Simulation summary

monoclinic O8 P2 Zn3 (space group C2/c), +1.6% uniaxial deformation along [010]
functional: DFT-PBE
strain energy per atom: 0.618 meV atom⁻¹
axial stress under uniaxial loading (tensile positive): 0.989 GPa

ZnMnO3 (space group I4/mcm)
functional: DFT-PBEsol
average volume per atom: 9.4 A^3/atom